DFT results

At the DFT (PBE) level, BaSrHf2O6 [P4/mmm] (-2% uniaxial strain along [010]) (remark: doubtful) shows a m_h* (harmonic average over directions) of 1.237 m_0.